Calculated properties

| compound | symmetry | case | theory | result |
|---|---|---|---|---|
| CuGaS2 | Pmc2_1 | spin-restricted | HSE06 | formation energy -0.7 eV/atom |
| LiAgCl2 | Pmn21 | - | r2SCAN, of the electrons alone, at long wavelengths | index of refraction (n) 1.720; refractive index anisotropy (Δn) 0.026 |
| Ti3Pd8In5 | Pm-3m | - | r2SCAN | magnetic moment per atom 0.0 μ_B/atom |
| AlRhO3 | P6_3/mmc | - | r2SCAN | CBM effective mass 1.36 m₀ |